First-principles data

Formula & Space group & System & Method & Remark & Result \\
\hline
LuSBr & Pmmn, orthorhombic & neutral $\mathrm{Br_{S}}$ defect, supercell of 24 atoms & r²SCAN+D3(BJ) & - & mean outward shift of the defect site's first shell of neighbours 0.115 Å; largest shift of a host atom 0.134 Å \\
Mg$_4$CuIn & C2/c, monoclinic & $\mathrm{Sn_{Mg}}$ defect (13-fold site), site fraction 1/16 & optB88-vdW & doubtful: it includes the strain energy of another functional's geometry & substitution energy 0.30 eV \\